[HSE06] monoclinic HfO2 (space group P21/c), Ba on Hf's site next to Ti on Hf's site, charge -1, spin 1/2, about C1 symmetry, nucleus: Hf with 7 O at 2.04 to 2.20 Å, 2.15 Å from the atom with the most spin (remark: this charge is never the stable one; the isotropic part lacks core polarization): smallest-magnitude principal value of the ¹⁷⁷Hf hyperfine tensor = -10.5 MHz, hafnium-177 hyperfine interaction tensor eigenvalue with the middle absolute value = -10.7 MHz, largest-magnitude principal value of the ¹⁷⁷Hf hyperfine tensor = -12.4 MHz
[HSE06] HfZrO4 (space group Pc), Al on Hf's site next to Y on Zr's site, polar orthorhombic phase, Hf and Zr in alternate (001) planes, charge -1, spin 1/2, about C1 symmetry, nucleus: Hf with 7 O at 2.03 to 2.28 Å, 4.63 Å from the atom with the most spin (remark: this charge is never the stable one; the isotropic part lacks core polarization): smallest-magnitude principal value of the ¹⁷⁷Hf hyperfine tensor = 2.47 MHz, hafnium-177 hyperfine interaction tensor eigenvalue with the middle absolute value = 2.51 MHz, largest-magnitude principal value of the ¹⁷⁷Hf hyperfine tensor = 4.58 MHz
[HSE06] hafnium silicate (HfSiO₄) (space group I4₁/amd), defect pair of Al substituting for Si and a Si-on-Hf antisite defect (AlSi–SiHf), charge 0, spin 1/2, about C1 symmetry, nucleus: Hf with 8 O at 2.10 to 2.43 Å, 3.54 Å from the atom with the most spin (remark: a lower, rearranged state exists; the isotropic part lacks core polarization): smallest-magnitude principal value of the ¹⁷⁷Hf hyperfine tensor = -7.81 MHz, hafnium-177 hyperfine interaction tensor eigenvalue with the middle absolute value = -8.92 MHz, largest-magnitude principal value of the ¹⁷⁷Hf hyperfine tensor = -9.41 MHz